DFT results

Mg2HgZnS4 (I-42m) by r2SCAN+rVV10 → incompressibility 66 GPa
Ni4Zn3Ge (I4/mmm) by G₀W₀@r2SCAN → G0W0 quasiparticle lifetime of electrons 2 eV above the Fermi level 7.5 fs, G0W0 electron inelastic mean free path at 2 eV 6.8 nm, G0W0 electron inelastic mean free path at 5 eV 2.48 nm, quasihole lifetime at 2 eV from one-shot GW 4.0 fs, G0W0 hole inelastic mean free path at 2 eV 0.5 nm